Calculated properties

RhCp(CO)2 adsorbed on Rh(111) precovered with 7.6 CO per nm², 1.57 nm² cell by rev-vdW-DF2 => minimum Rh-Rh bond length between adsorbate and surface 2.60 Å, shortest interfacial C–Rh bond, adsorbate C to surface Rh 1.94 Å, maximum Rh–C bond distance in the adsorbate 2.28 Å, r_max(C–C), adsorbate-internal bonds 1.44 Å, intramolecular C–O bond length of the adsorbed species 1.17 Å